[DFT-r2SCAN] NaFe4As2 (P42/mnm): net magnetic moment = 0.00 μB/atom
[r2SCAN+rVV10] PtCs₃I (#161): net magnetic moment = 0.00 μB/atom
[r2SCAN+rVV10] KHgO (I4/mmm): net magnetic moment = 0.00 μB/atom
[DFT-r2SCAN] Zn₅Cu₃Ca₄ (#6): net magnetic moment = 0.00 μB/atom
[DFT-r2SCAN] AlFe₄Sc₃Ge (#24) (remark: the magnetic order is undecided): net magnetic moment = 0.00 μB/atom
[r2SCAN+rVV10] VMoO₅ (vanadyl molybdate) (#85): net magnetic moment = 0.00 μB/atom
[DFT-PBE] Ir₆TaHf (#123): net magnetic moment = 0.00 μB/atom
[DFT-r2SCAN] AlPtHf (#194): net magnetic moment = 0.12 μB/atom
[r2SCAN+rVV10] H₂Br₃ (#2): net magnetic moment = 0.00 μB/atom
[DFT-PBEsol] Na2ZrGe2O7 (C2/c): net magnetic moment = 0.00 μB/atom
[r2SCAN+U] FeAlO2 (R-3m): net magnetic moment = 0.76 μB/atom
[DFT-r2SCAN] Ca (Pm-3n): net magnetic moment = 0.00 μB/atom
[r2SCANh] CuPt-ordered In₀.₅Ga₀.₅P: net magnetic moment = 0.00 μB/atom
[r2SCAN+D4] AlSeBr (P3m1): net magnetic moment = 0.00 μB/atom
[DFT-r2SCAN] CaCdSiS4 (I-4): net magnetic moment = 0.00 μB/atom
[r2SCAN+rVV10] α-cupric iodate (remark: the magnetic order is undecided): net magnetic moment = 0.11 μB/atom
[DFT-PBE] Lu6RuTe2 (P-62m): net magnetic moment = 0.00 μB/atom
[r2SCAN+rVV10] PdCdCs₂Br₆ (#225): net magnetic moment = 0.00 μB/atom
[DFT-r2SCAN] Co₃Mn₅As₂ (#131): net magnetic moment = 1.39 μB/atom
[optB86b-vdW] PdHgSe₂ (#12): net magnetic moment = 0.00 μB/atom
[DFT-r2SCAN] Sn₃BeZr₅ (#193): net magnetic moment = 0.00 μB/atom
[DFT-r2SCAN] Re₄BC (#187): net magnetic moment = 0.00 μB/atom
[DFT-r2SCAN] RhY₃Si₃ (#12): net magnetic moment = 0.00 μB/atom
[DFT-PBE] Al₃GaZn₂Co₂ (#12): net magnetic moment = 0.00 μB/atom
[r2SCAN+rVV10] Cu₂BaO₃ (#141): net magnetic moment = 0.00 μB/atom
[r2SCAN+U] Co₂F₇ (#20): net magnetic moment = 0.00 μB/atom
[DFT-HSE06] CaTiF6 (Fm-3m): net magnetic moment = 0.00 μB/atom
[r2SCAN+rVV10] GaZn₂AuPo₄ (#82): net magnetic moment = 0.00 μB/atom
[DFT-r2SCAN] BaPbAs₂O₈ (#150): net magnetic moment = 0.00 μB/atom
[r2SCAN+U] Mn₃O₄ (manganomanganic oxide) (#15): net magnetic moment = 0.00 μB/atom; vs experiment: Mn3O4 (I41/amd): saturation moment per atom = 0.267 μB (in a field of 10 kOe)
[DFT-r2SCAN] TmPtIn (P-62m) (remark: 4f moments left out): net magnetic moment = 0.00 μB/atom
[DFT-PBE] KB₂H₇ (#31): net magnetic moment = 0.00 μB/atom